Relaxed structures from a DFT study of an adatom of Zr on free-standing monolayer h-BN

They can include metastable forms and reference structures, such as a clean host or a free molecule. Learned potentials proposed many of the starting structures, and made any amorphous part.

A slab (B81N81Zr, charge -2), relaxed in r2SCAN+rVV10:
163
Lattice="22.4948 0 0 -11.2474 19.4811 0 0 0 16" pbc="T T F"
N 12.497 1.442 6.735
N 14.996 1.442 6.742
B 13.747 2.163 6.74
N 13.747 3.607 6.745
B 14.998 4.328 6.748
N 14.996 5.772 6.747
N 17.496 5.773 6.744
B -3.747 6.494 6.738
B -1.248 6.494 6.744
B 16.248 6.494 6.743
N -3.749 7.938 6.718
N -1.25 7.939 6.711
N 1.25 7.94 6.719
N 3.749 7.94 6.739
N 16.246 7.937 6.74
B -4.998 8.66 6.728
B -2.498 8.659 6.706
B 0.001 8.659 6.702
B 2.499 8.66 6.715
B 4.997 8.659 6.739
N -4.998 10.101 6.727
N -2.499 10.102 6.691
N 0 10.102 6.679
N 2.499 10.103 6.691
N 4.997 10.102 6.721
B -3.748 10.824 6.709
B -1.249 10.824 6.68
B 1.249 10.823 6.677
B 3.748 10.823 6.7
B 6.247 10.823 6.74
N -3.747 12.265 6.712
N -1.249 12.265 6.674
N 1.249 12.266 6.668
N 3.747 12.265 6.692
N 6.245 12.264 6.74
B -2.499 12.988 6.694
B 0 12.987 6.669
B 2.499 12.987 6.677
B 4.997 12.987 6.716
N -2.497 14.429 6.703
N 0.001 14.43 6.673
N 2.498 14.429 6.678
N 4.995 14.428 6.719
B -3.749 15.152 6.748
B -1.25 15.151 6.693
B 1.249 15.151 6.678
B 3.748 15.151 6.701
N -1.248 16.594 6.709
N 1.249 16.594 6.688
N 3.747 16.593 6.709
B -0.001 17.315 6.705
B 2.499 17.315 6.703
B 4.999 17.314 6.743
N 0 18.759 6.722
N 2.499 18.759 6.714
B 1.249 19.479 6.723
B 3.75 19.479 6.735
N 9.997 1.442 6.772
N 17.495 1.442 6.79
B 8.742 2.161 6.814
B 11.245 2.162 6.756
B 16.25 2.162 6.762
B 18.753 2.16 6.822
N -1.25 3.614 6.838
N 8.747 3.608 6.809
N 11.247 3.607 6.763
N 16.246 3.607 6.755
N 18.746 3.608 6.791
B -2.495 4.328 6.795
B 0.003 4.33 6.827
B 7.493 4.326 6.826
B 9.994 4.327 6.784
B 12.496 4.328 6.755
B 17.5 4.327 6.763
N -2.499 5.775 6.753
N 0 5.778 6.769
N 2.5 5.779 6.793
N 4.999 5.776 6.804
N 7.497 5.773 6.797
N 9.997 5.772 6.779
N 12.497 5.772 6.76
B 1.25 6.495 6.76
B 3.748 6.495 6.779
B 6.246 6.494 6.788
B 8.745 6.493 6.784
B 11.246 6.494 6.773
B 13.747 6.495 6.757
N 6.248 7.938 6.76
N 8.747 7.937 6.776
N 11.247 7.937 6.781
N 13.747 7.937 6.767
B 7.496 8.659 6.765
B 9.996 8.661 6.785
B 12.497 8.662 6.787
B 14.997 8.662 6.761
N 7.497 10.101 6.761
N 9.997 10.101 6.8
N 12.497 10.102 6.814
N 14.997 10.102 6.778
B -6.248 10.827 6.762
B 8.746 10.825 6.79
B 11.247 10.829 6.831
B 13.747 10.83 6.82
N -6.246 12.265 6.781
N 8.744 12.264 6.807
B -7.498 12.994 6.846
B -4.998 12.989 6.755
B 7.496 12.987 6.782
N -4.994 14.427 6.774
N 7.492 14.426 6.795
B -6.248 15.153 6.847
B 6.247 15.15 6.761
N -3.744 16.592 6.772
N 6.243 16.592 6.769
B -5 17.315 6.845
B -2.501 17.315 6.752
B 7.498 17.313 6.828
N -2.498 18.758 6.777
N 4.997 18.758 6.751
N 7.492 18.757 6.839
B -3.755 19.477 6.841
B -1.253 19.479 6.757
B 6.252 19.477 6.794
N 7.499 1.442 6.859
N 19.994 1.444 6.878
B -1.241 2.164 6.901
B 6.238 2.159 6.914
N 1.25 3.62 6.871
N 3.75 3.617 6.898
N 6.248 3.609 6.87
B 2.5 4.332 6.857
B 4.995 4.328 6.859
N 11.246 12.265 6.875
N 13.747 12.266 6.865
B 9.996 12.991 6.863
B 12.497 12.999 6.919
N -7.493 14.426 6.888
N 9.99 14.425 6.901
B 8.746 15.15 6.86
N -6.238 16.589 6.879
N 8.737 16.588 6.873
N -4.993 18.756 6.885
B 8.753 19.474 6.902
N 5.001 1.445 7.001
N -0.001 1.459 6.975
B 1.259 2.171 6.978
B 3.738 2.165 7.003
N 12.496 14.427 7.005
B -8.743 15.166 7.002
B 11.241 15.161 7.006
B -7.494 17.314 7.022
B 9.996 17.305 6.981
N -10.003 18.763 7.013
N 9.984 18.753 6.976
B -6.258 19.469 6.999
B 0.001 0 7.056
N 2.499 1.471 7.089
N -8.728 16.582 7.098
N 11.223 16.581 7.092
N -7.477 18.749 7.096
B 2.493 0.002 7.331
B -10.002 17.321 7.331
Zr -9.926 18.718 9.332

A slab (B81N81Zr, charge -2), relaxed in r2SCAN+rVV10:
163
Lattice="22.4948 0 0 -11.2474 19.4811 0 0 0 16" pbc="T T F"
B 7.499 -0.001 6.928
B 9.998 -0.001 6.91
B 12.497 -0.001 6.929
N 7.501 1.442 6.934
N 9.998 1.442 6.916
N 12.495 1.442 6.935
B 8.747 2.163 6.925
B 11.249 2.163 6.925
N 8.748 3.607 6.925
N 11.248 3.607 6.926
B 7.496 4.327 6.936
B 9.998 4.328 6.923
B 12.5 4.327 6.938
N 7.499 5.772 6.929
N 9.998 5.772 6.92
N 12.498 5.772 6.93
B 6.246 6.492 6.936
B 8.747 6.493 6.922
B 11.249 6.493 6.922
B 13.75 6.492 6.938
N -3.75 7.944 6.943
N -1.249 7.947 6.947
N 1.251 7.944 6.942
N 3.75 7.939 6.933
N 6.249 7.937 6.924
N 8.748 7.937 6.919
N 11.248 7.937 6.92
N 13.747 7.937 6.926
N 16.247 7.939 6.935
B -4.998 8.66 6.929
B -2.499 8.661 6.931
B 0 8.661 6.931
B 2.499 8.66 6.927
B 4.997 8.658 6.923
B 7.497 8.659 6.921
B 9.998 8.66 6.922
B 12.499 8.659 6.923
B 14.999 8.658 6.925
N -4.998 10.104 6.908
N -2.499 10.106 6.904
N 0 10.106 6.904
N 2.499 10.104 6.907
N 4.998 10.102 6.914
N 7.498 10.101 6.924
N 9.998 10.101 6.929
N 12.498 10.101 6.925
N 14.998 10.102 6.916
B -6.247 10.823 6.91
B -3.748 10.824 6.9
B -1.249 10.824 6.897
B 1.25 10.824 6.899
B 3.749 10.823 6.909
B 6.248 10.825 6.923
B 8.748 10.826 6.936
B 11.248 10.826 6.937
B 13.748 10.824 6.925
N -6.246 12.265 6.908
N -3.748 12.267 6.889
N -1.249 12.268 6.883
N 1.249 12.267 6.889
N 3.747 12.265 6.907
N 6.247 12.265 6.933
N 13.749 12.265 6.935
B -7.496 12.988 6.928
B -4.997 12.987 6.9
B -2.499 12.988 6.885
B 0 12.988 6.884
B 2.499 12.987 6.899
B 4.998 12.988 6.927
N -7.492 14.426 6.942
N -4.994 14.428 6.904
N -2.498 14.43 6.883
N -0.001 14.43 6.883
N 2.496 14.428 6.904
N 4.993 14.426 6.942
B -6.246 15.151 6.931
B -3.748 15.151 6.896
B -1.249 15.152 6.884
B 1.249 15.151 6.896
B 3.747 15.151 6.931
N -6.239 16.59 6.947
N -3.745 16.593 6.903
N -1.249 16.594 6.889
N 1.246 16.593 6.904
N 3.74 16.59 6.948
B -4.996 17.315 6.931
B -2.498 17.316 6.9
B 0 17.316 6.9
B 2.497 17.315 6.932
N -4.992 18.757 6.942
N -2.497 18.758 6.908
N -0.002 18.758 6.908
N 2.493 18.757 6.943
N 5.004 1.441 6.992
N 14.992 1.441 6.993
B 3.744 2.159 7.033
B 6.246 2.162 6.961
B 13.75 2.162 6.963
B 16.252 2.159 7.034
N 3.751 3.608 7.014
N 6.25 3.607 6.956
N 13.746 3.607 6.958
N 16.245 3.608 7.015
B 2.492 4.327 7.032
B 4.993 4.326 6.976
B 15.003 4.326 6.978
B 17.504 4.327 7.033
N -2.501 5.789 7.013
N 0.002 5.789 7.013
N 2.501 5.777 6.991
N 4.999 5.773 6.956
N 14.997 5.773 6.958
N 17.496 5.777 6.992
B -3.747 6.497 6.983
B -1.249 6.5 6.994
B 1.249 6.497 6.983
B 3.746 6.492 6.96
B 16.25 6.492 6.962
N 8.748 12.265 6.957
N 11.248 12.265 6.957
B 7.498 12.992 6.961
B 9.998 12.994 6.977
B 12.498 12.991 6.962
N 7.495 14.427 6.992
N 9.998 14.429 7.015
N 12.501 14.427 6.992
B -8.744 15.152 6.983
B 6.245 15.152 6.984
B 8.747 15.16 7.035
B 11.249 15.16 7.034
N -8.734 16.585 7.013
N 6.235 16.585 7.015
B -7.493 17.314 6.994
B 4.994 17.314 6.995
N -7.482 18.753 7.013
N 4.984 18.753 7.015
B -6.246 19.478 6.983
B 3.747 19.478 6.984
N 0.01 1.448 7.121
N 2.508 1.44 7.085
N 17.488 1.44 7.087
N 19.986 1.448 7.124
B 1.247 2.163 7.118
B 18.749 2.163 7.12
N 1.252 3.617 7.084
N 18.744 3.616 7.084
B -2.493 4.34 7.086
B -0.006 4.34 7.086
N 8.742 16.589 7.088
N 11.254 16.589 7.086
B -9.985 17.317 7.087
B 7.486 17.317 7.09
B 9.998 17.321 7.121
N 9.998 18.749 7.126
B -8.742 19.47 7.087
B 6.243 19.47 7.09
N -1.249 3.65 7.151
N -9.96 18.738 7.153
N 7.461 18.738 7.157
B -1.249 2.191 7.286
B -11.224 19.468 7.29
B 8.725 19.468 7.298
Zr 21.249 0.727 9.117

A slab (B81N81Zr, charge -2, net moment 2 μB), relaxed in r2SCAN+rVV10:
163
Lattice="22.4948 0 0 -11.2474 19.4811 0 0 0 16" pbc="T T F"
N -3.748 7.939 6.846
N -1.249 7.941 6.839
N 1.25 7.941 6.839
N 3.749 7.939 6.846
B -4.998 8.658 6.843
B -2.499 8.659 6.831
B 0.001 8.66 6.826
B 2.5 8.659 6.831
B 4.999 8.658 6.844
N -4.997 10.101 6.83
N -2.498 10.103 6.81
N 0.001 10.103 6.803
N 2.499 10.103 6.811
N 4.998 10.101 6.831
B -6.247 10.823 6.845
B -3.748 10.823 6.816
B -1.249 10.824 6.801
B 1.25 10.824 6.801
B 3.749 10.823 6.817
B 6.248 10.823 6.846
N -6.245 12.264 6.847
N -3.747 12.265 6.811
N -1.249 12.266 6.792
N 1.25 12.266 6.792
N 3.748 12.265 6.811
N 6.246 12.264 6.848
B -4.997 12.987 6.831
B -2.498 12.988 6.801
B 0.001 12.988 6.792
B 2.499 12.988 6.802
B 4.998 12.987 6.832
N -4.994 14.428 6.837
N -2.497 14.43 6.806
N 0.001 14.43 6.795
N 2.498 14.43 6.806
N 4.995 14.428 6.838
B -3.748 15.152 6.827
B -1.249 15.152 6.804
B 1.25 15.152 6.805
B 3.749 15.152 6.828
N -3.745 16.594 6.843
N -1.248 16.595 6.816
N 1.249 16.595 6.817
N 3.746 16.594 6.844
B -2.499 17.316 6.837
B 0.001 17.317 6.823
B 2.5 17.316 6.838
N 0.001 18.76 6.837
B 7.496 -0.001 6.884
B 9.997 0 6.85
B 12.498 0 6.851
B 14.999 -0.001 6.885
N 7.498 1.443 6.896
N 9.998 1.443 6.862
N 12.498 1.443 6.862
N 14.998 1.443 6.896
B 6.244 2.162 6.929
B 8.746 2.163 6.879
B 11.248 2.164 6.863
B 13.75 2.163 6.879
B 16.252 2.162 6.929
N 6.248 3.608 6.916
N 8.748 3.607 6.88
N 11.248 3.607 6.868
N 13.748 3.607 6.88
N 16.248 3.608 6.917
B -2.496 4.331 6.949
B 2.497 4.331 6.949
B 4.995 4.327 6.923
B 7.496 4.328 6.891
B 9.997 4.328 6.872
B 12.499 4.328 6.872
B 15 4.328 6.891
B 17.501 4.327 6.924
N -2.499 5.778 6.896
N 0 5.78 6.898
N 2.5 5.778 6.895
N 4.999 5.773 6.888
N 7.498 5.772 6.877
N 9.998 5.772 6.871
N 12.498 5.772 6.871
N 14.998 5.772 6.878
N 17.497 5.773 6.889
B -3.747 6.494 6.877
B -1.249 6.496 6.877
B 1.25 6.496 6.877
B 3.748 6.494 6.876
B 6.247 6.493 6.873
B 8.747 6.493 6.871
B 11.248 6.494 6.871
B 13.749 6.493 6.871
B 16.249 6.493 6.874
N 6.248 7.937 6.856
N 8.748 7.936 6.867
N 11.248 7.936 6.873
N 13.748 7.936 6.867
N 16.247 7.937 6.856
B 7.498 8.658 6.861
B 9.998 8.659 6.875
B 12.498 8.659 6.875
B 14.998 8.658 6.86
N 7.498 10.1 6.859
N 9.998 10.101 6.886
N 12.498 10.101 6.886
N 14.998 10.1 6.859
B 8.748 10.824 6.881
B 11.248 10.826 6.903
B 13.748 10.824 6.881
N 8.747 12.264 6.896
N 11.248 12.264 6.933
N 13.749 12.264 6.896
B -7.496 12.987 6.879
B 7.497 12.987 6.88
B 9.997 12.991 6.938
B 12.498 12.991 6.937
N -7.492 14.425 6.891
N 7.493 14.426 6.892
B -8.742 15.152 6.942
B -6.246 15.151 6.872
B 6.247 15.151 6.873
B 8.743 15.152 6.943
N -6.24 16.592 6.892
N 6.241 16.592 6.893
B -7.494 17.313 6.948
B -4.997 17.316 6.88
B 4.998 17.316 6.881
B 7.495 17.313 6.95
N -4.997 18.759 6.903
N -2.498 18.759 6.853
N 2.499 18.759 6.854
N 4.998 18.759 6.904
N 4.999 1.443 6.972
N 17.497 1.443 6.973
B 3.741 2.161 7.015
B 18.755 2.161 7.015
N -1.25 3.621 6.985
N 1.251 3.621 6.985
N 3.749 3.609 6.964
N 18.747 3.609 6.965
B 0 4.334 6.958
N 9.995 14.427 6.976
N 12.501 14.427 6.976
B 11.248 15.151 7.041
N -8.729 16.585 6.953
N 8.73 16.585 6.954
N -7.494 18.757 6.994
N 7.495 18.757 6.995
B -6.252 19.479 6.959
B 6.253 19.479 6.96
N 2.5 1.446 7.095
N 19.996 1.446 7.096
B -1.237 2.172 7.085
B 1.238 2.172 7.085
N 11.248 16.59 7.08
B -9.977 17.318 7.072
B 9.978 17.318 7.073
B -8.751 19.477 7.097
B 8.752 19.478 7.098
N 0.001 1.482 7.174
N -9.991 18.752 7.153
N 9.992 18.752 7.154
B 0.001 0.035 7.464
Zr 11.25 17.966 9.208

A slab (B81N81Zr, net moment 2 μB), relaxed in HSE06:
163
Lattice="22.4557 0 0 -11.2278 19.4472 0 0 0 16" pbc="T T F"
B 4.994 0 0.049
B 7.487 0 0.042
B 9.98 0 0.043
N 7.486 1.441 0.049
N 9.98 1.441 0.049
N -1.248 3.619 0.047
N -2.497 5.767 0.046
N 0.001 5.767 0.045
B -1.248 6.486 0.039
B 1.249 6.486 0.05
N -3.744 7.925 0.037
N -1.248 7.925 0.03
N 1.248 7.925 0.04
N 3.743 7.923 0.05
N 16.217 7.923 0.046
B -4.991 8.644 0.038
B -2.496 8.645 0.03
B 0 8.645 0.032
B 2.496 8.644 0.043
B 14.97 8.643 0.046
N -4.991 10.084 0.029
N -2.495 10.085 0.023
N 0 10.085 0.027
N 2.495 10.084 0.037
N 4.99 10.083 0.049
N 14.97 10.083 0.04
B -6.238 10.804 0.033
B -3.743 10.804 0.024
B -1.248 10.805 0.023
B 1.248 10.804 0.031
B 3.743 10.804 0.043
B 13.723 10.803 0.046
N -6.238 12.244 0.029
N -3.743 12.244 0.021
N -1.248 12.245 0.021
N 1.247 12.244 0.029
N 3.742 12.244 0.042
N 13.723 12.244 0.045
B -7.485 12.963 0.038
B -4.99 12.964 0.024
B -2.495 12.965 0.02
B 0 12.965 0.025
B 2.495 12.964 0.036
N -7.484 14.403 0.037
N -4.99 14.405 0.023
N -2.495 14.405 0.02
N 0 14.405 0.026
N 2.494 14.405 0.036
B -8.731 15.122 0.05
B -6.237 15.124 0.03
B -3.742 15.125 0.023
B -1.248 15.125 0.025
B 1.247 15.125 0.032
B 3.741 15.124 0.043
N -8.729 16.562 0.046
N -6.236 16.565 0.03
N -3.742 16.566 0.026
N -1.248 16.566 0.029
N 1.246 16.566 0.036
N 3.74 16.565 0.043
B -7.482 17.284 0.039
B -4.988 17.286 0.032
B -2.495 17.286 0.031
B -0.001 17.286 0.036
B 2.493 17.286 0.043
N -9.965 18.718 0.047
N -7.48 18.726 0.045
N -4.988 18.727 0.039
N -2.495 18.727 0.037
N -0.001 18.727 0.042
B 12.474 0 0.05
B 14.966 0 0.061
N 2.496 1.44 0.096
N 4.991 1.441 0.061
N 12.475 1.441 0.056
N 14.969 1.441 0.071
N 17.465 1.44 0.104
B -1.248 2.189 0.125
B 1.259 2.168 0.134
B 3.746 2.162 0.081
B 6.239 2.161 0.058
B 8.733 2.161 0.051
B 11.227 2.161 0.054
B 13.721 2.161 0.066
B 16.215 2.162 0.09
B 18.701 2.167 0.139
N 1.247 3.602 0.096
N 3.743 3.602 0.082
N 6.238 3.602 0.063
N 8.733 3.602 0.055
N 11.228 3.602 0.057
N 13.722 3.602 0.068
N 16.217 3.602 0.089
N 18.713 3.602 0.1
B -2.497 4.331 0.065
B 0.002 4.331 0.063
B 2.497 4.324 0.081
B 4.992 4.322 0.07
B 7.486 4.322 0.059
B 9.98 4.322 0.056
B 12.475 4.322 0.062
B 14.969 4.322 0.075
B 17.463 4.324 0.086
N 2.496 5.763 0.061
N 4.991 5.762 0.063
N 7.485 5.762 0.059
N 9.98 5.762 0.057
N 12.475 5.762 0.059
N 14.97 5.762 0.064
N 17.465 5.763 0.063
B -3.745 6.486 0.05
B 3.744 6.483 0.058
B 6.238 6.483 0.059
B 8.733 6.482 0.057
B 11.227 6.482 0.057
B 13.722 6.483 0.058
B 16.217 6.483 0.058
N 6.238 7.923 0.055
N 8.733 7.923 0.057
N 11.228 7.923 0.055
N 13.722 7.923 0.051
B 4.991 8.643 0.052
B 7.485 8.643 0.057
B 9.98 8.643 0.057
B 12.475 8.643 0.053
N 7.485 10.083 0.057
N 9.98 10.083 0.059
N 12.475 10.083 0.051
B 6.238 10.803 0.054
B 8.733 10.803 0.062
B 11.228 10.803 0.058
N 6.238 12.244 0.056
N 8.733 12.244 0.068
N 11.228 12.244 0.064
B 4.989 12.963 0.05
B 7.485 12.963 0.066
B 9.98 12.963 0.074
B 12.475 12.963 0.058
N 4.989 14.403 0.05
N 7.485 14.404 0.071
N 9.98 14.405 0.088
N 12.476 14.404 0.063
B 6.235 15.122 0.061
B 8.732 15.122 0.089
B 11.228 15.122 0.086
N 6.234 16.562 0.056
N 8.732 16.566 0.104
N 11.228 16.566 0.1
B -9.973 17.28 0.065
B 4.986 17.284 0.051
B 7.478 17.28 0.072
B 9.98 17.273 0.139
N 2.493 18.727 0.05
N 4.985 18.726 0.056
N 7.47 18.718 0.052
B -11.203 19.433 0.124
B -8.724 19.444 0.063
B 6.229 19.444 0.072
B 8.708 19.433 0.126
N -0.005 1.438 0.16
N 19.966 1.437 0.161
N 9.98 18.733 0.161
Zr 21.207 0.719 2.242

A slab (B81N81Zr, charge -1, net moment 1 μB), relaxed in HSE06:
163
Lattice="22.4557 0 0 -11.2278 19.4472 0 0 0 16" pbc="T T F"
N -1.248 7.928 6.848
B -2.495 8.644 6.842
B 0 8.644 6.838
B 2.495 8.643 6.847
N -4.99 10.085 6.839
N -2.495 10.086 6.821
N 0 10.086 6.817
N 2.495 10.085 6.826
N 4.99 10.084 6.845
B -3.742 10.804 6.826
B -1.247 10.804 6.813
B 1.248 10.804 6.816
B 3.742 10.804 6.832
N -3.741 12.244 6.82
N -1.247 12.245 6.804
N 1.247 12.245 6.806
N 3.742 12.244 6.826
B -4.989 12.965 6.839
B -2.494 12.965 6.812
B 0 12.965 6.804
B 2.495 12.965 6.815
B 4.99 12.965 6.845
N -4.987 14.403 6.846
N -2.493 14.404 6.814
N 0 14.405 6.804
N 2.494 14.404 6.816
B -3.741 15.125 6.835
B -1.247 15.125 6.813
B 1.248 15.125 6.814
B 3.742 15.125 6.837
N -3.739 16.564 6.847
N -1.247 16.565 6.822
N 1.246 16.565 6.823
N 3.738 16.564 6.847
B -2.494 17.286 6.841
B 0 17.286 6.829
B 2.494 17.286 6.842
N -0.001 18.726 6.843
B 7.485 -0.001 6.886
B 9.98 -0.001 6.855
B 12.475 0 6.858
B 14.969 -0.001 6.889
N 7.485 1.44 6.898
N 9.98 1.44 6.868
N 12.474 1.44 6.871
N 14.968 1.44 6.906
B 6.233 2.158 6.931
B 8.73 2.16 6.884
B 11.227 2.16 6.873
B 13.724 2.16 6.892
B 16.221 2.159 6.947
N 6.237 3.601 6.924
N 8.732 3.601 6.888
N 11.227 3.601 6.879
N 13.722 3.602 6.897
N 16.216 3.602 6.94
B 4.984 4.318 6.936
B 7.482 4.32 6.9
B 9.979 4.321 6.882
B 12.476 4.321 6.886
B 14.973 4.32 6.912
B 17.469 4.32 6.946
N -2.497 5.771 6.9
N 0.001 5.771 6.902
N 2.495 5.764 6.911
N 4.989 5.762 6.904
N 7.484 5.762 6.889
N 9.979 5.762 6.88
N 12.474 5.763 6.883
N 14.97 5.763 6.895
N 17.465 5.765 6.905
B -3.742 6.484 6.889
B -1.247 6.484 6.883
B 1.247 6.483 6.89
B 3.74 6.48 6.893
B 6.235 6.481 6.887
B 8.731 6.482 6.881
B 11.227 6.483 6.881
B 13.724 6.482 6.885
B 16.22 6.482 6.89
N -3.743 7.927 6.857
N 1.248 7.927 6.853
N 3.742 7.924 6.862
N 6.237 7.923 6.869
N 8.732 7.923 6.875
N 11.227 7.924 6.878
N 13.722 7.924 6.875
N 16.217 7.924 6.868
B -4.99 8.644 6.855
B 4.989 8.643 6.859
B 7.484 8.644 6.871
B 9.98 8.645 6.879
B 12.475 8.645 6.878
B 14.971 8.644 6.869
N 7.485 10.084 6.867
N 9.98 10.085 6.884
N 12.475 10.085 6.882
N 14.97 10.085 6.862
B -6.237 10.805 6.851
B 6.237 10.805 6.857
B 8.733 10.807 6.883
B 11.228 10.808 6.894
B 13.723 10.807 6.878
N -6.236 12.244 6.852
N 6.237 12.245 6.859
N 8.733 12.246 6.898
N 11.228 12.246 6.917
N 13.724 12.245 6.891
B -7.484 12.966 6.88
B 7.485 12.969 6.888
B 9.981 12.972 6.93
B 12.475 12.971 6.924
N -7.481 14.402 6.898
N 4.987 14.403 6.85
N 7.484 14.405 6.906
B -6.236 15.125 6.882
B 6.236 15.126 6.886
N -6.23 16.562 6.903
N 6.231 16.561 6.898
B -4.988 17.285 6.884
B 4.989 17.286 6.881
N -4.985 18.725 6.902
N -2.493 18.726 6.856
N 2.491 18.726 6.858
N 4.982 18.724 6.899
N 4.991 1.439 6.97
N 17.46 1.44 6.985
B 3.734 2.155 7.019
B 18.712 2.161 7.045
N -1.248 3.625 6.967
N 1.246 3.605 7.004
N 3.741 3.601 6.978
N 18.711 3.606 6.985
B -2.493 4.327 6.954
B -0.002 4.327 6.96
B 2.49 4.318 6.967
N 9.98 14.407 6.971
N 12.477 14.406 6.963
B -8.729 15.127 6.95
B 8.733 15.132 6.961
B 11.229 15.136 7.012
N -8.721 16.558 6.987
N 8.729 16.565 6.999
B -7.481 17.284 6.963
B 7.48 17.286 6.957
N -7.472 18.721 6.99
N 7.465 18.716 6.967
B -6.237 19.444 6.955
B 6.235 19.443 6.953
N 2.496 1.439 7.097
N 19.956 1.443 7.097
B -1.237 2.182 7.1
B 1.242 2.16 7.108
N 11.23 16.566 7.092
B -9.967 17.292 7.089
B 9.978 17.292 7.103
B -8.731 19.432 7.092
B 8.719 19.427 7.103
N -0.007 1.448 7.156
N -9.943 18.705 7.179
N 9.97 18.729 7.156
B -11.197 19.429 7.447
Zr 21.214 0.721 9.196

A slab (B81N81Zr, charge -1, net moment 3 μB), relaxed in HSE06:
163
Lattice="22.4557 0 0 -11.2278 19.4472 0 0 0 16" pbc="T T F"
N -2.495 10.086 6.845
N 0 10.086 6.841
N 2.495 10.085 6.847
B -3.742 10.804 6.848
B -1.247 10.804 6.84
B 1.247 10.804 6.841
N -3.742 12.245 6.84
N -1.247 12.245 6.832
N 1.247 12.245 6.834
N 3.742 12.244 6.846
B -4.99 12.965 6.846
B -2.495 12.965 6.835
B 0 12.965 6.832
B 2.495 12.965 6.84
N -4.988 14.404 6.843
N -2.494 14.405 6.832
N 0 14.405 6.83
N 2.493 14.404 6.839
B -3.742 15.125 6.839
B -1.247 15.125 6.833
B 1.247 15.125 6.836
N -3.741 16.565 6.841
N -1.247 16.565 6.836
N 1.246 16.565 6.84
B -2.495 17.286 6.842
B 0 17.286 6.842
N -2.494 18.726 6.849
B 4.991 -0.001 6.876
B 7.485 -0.001 6.859
B 9.98 -0.001 6.854
B 12.476 -0.001 6.862
B 14.97 -0.001 6.88
N 2.498 1.439 6.928
N 4.992 1.44 6.886
N 7.486 1.44 6.866
N 9.98 1.44 6.862
N 12.475 1.44 6.871
N 14.968 1.44 6.892
N 17.462 1.439 6.932
B 3.739 2.158 6.911
B 6.236 2.159 6.88
B 8.732 2.16 6.868
B 11.229 2.16 6.871
B 13.725 2.159 6.887
B 16.221 2.158 6.918
N -1.247 3.621 6.904
N 1.248 3.605 6.927
N 3.743 3.602 6.907
N 6.238 3.601 6.883
N 8.733 3.601 6.873
N 11.228 3.601 6.877
N 13.723 3.601 6.892
N 16.218 3.602 6.917
N 18.713 3.605 6.934
B -2.493 4.326 6.911
B -0.002 4.326 6.907
B 2.491 4.32 6.91
B 4.987 4.32 6.892
B 7.484 4.32 6.878
B 9.98 4.321 6.876
B 12.477 4.32 6.885
B 14.974 4.32 6.903
B 17.469 4.32 6.92
N -2.496 5.77 6.883
N 0.001 5.77 6.878
N 2.496 5.764 6.885
N 4.99 5.762 6.882
N 7.485 5.762 6.877
N 9.98 5.762 6.878
N 12.476 5.762 6.885
N 14.971 5.762 6.894
N 17.465 5.764 6.896
B -3.742 6.483 6.885
B -1.247 6.484 6.874
B 1.247 6.483 6.876
B 3.741 6.481 6.878
B 6.236 6.481 6.877
B 8.732 6.482 6.877
B 11.229 6.482 6.882
B 13.725 6.481 6.888
B 16.22 6.481 6.891
N -3.743 7.926 6.867
N -1.247 7.927 6.858
N 1.248 7.926 6.859
N 3.743 7.924 6.864
N 6.238 7.923 6.87
N 8.733 7.923 6.876
N 11.228 7.923 6.88
N 13.723 7.923 6.881
N 16.218 7.924 6.877
B -4.989 8.644 6.868
B -2.495 8.644 6.857
B 0 8.644 6.853
B 2.495 8.643 6.857
B 4.989 8.643 6.864
B 7.485 8.644 6.873
B 9.98 8.644 6.879
B 12.476 8.644 6.881
B 14.972 8.643 6.877
N -4.99 10.085 6.857
N 4.99 10.084 6.858
N 7.485 10.084 6.871
N 9.98 10.084 6.88
N 12.476 10.084 6.878
N 14.971 10.084 6.869
B -6.237 10.804 6.861
B 3.742 10.804 6.85
B 6.237 10.805 6.865
B 8.733 10.806 6.879
B 11.228 10.806 6.883
B 13.723 10.805 6.874
N -6.236 12.244 6.855
N 6.237 12.244 6.865
N 8.733 12.244 6.884
N 11.228 12.244 6.888
N 13.724 12.244 6.873
B -7.484 12.965 6.864
B 4.99 12.965 6.857
B 7.485 12.967 6.88
B 9.98 12.969 6.896
B 12.476 12.967 6.885
N -7.482 14.403 6.863
N 4.988 14.403 6.857
N 7.484 14.404 6.886
N 9.98 14.405 6.909
N 12.477 14.404 6.89
B -8.731 15.126 6.879
B -6.237 15.125 6.854
B 3.742 15.125 6.85
B 6.237 15.126 6.875
B 8.732 15.129 6.911
B 11.229 15.13 6.913
N -8.727 16.561 6.878
N -6.234 16.564 6.854
N 3.739 16.564 6.854
N 6.232 16.561 6.877
N 8.73 16.564 6.927
N 11.231 16.564 6.929
B -9.975 17.286 6.907
B -7.484 17.286 6.871
B -4.989 17.286 6.852
B 2.495 17.286 6.852
B 4.989 17.286 6.871
B 7.481 17.286 6.905
N -9.963 18.717 6.903
N -7.478 18.724 6.876
N -4.987 18.726 6.859
N -0.001 18.726 6.85
N 2.492 18.726 6.862
N 4.983 18.724 6.879
N 7.469 18.717 6.901
B -8.73 19.443 6.905
B 6.235 19.443 6.908
N 0.002 1.442 6.981
N 19.959 1.441 6.981
B -1.247 2.18 7.009
B 1.25 2.162 6.965
B 18.711 2.162 6.971
B 9.98 17.284 6.966
N 9.98 18.725 6.98
B -11.211 19.437 7.017
B 8.717 19.438 7.005
Zr 21.205 0.719 9.17
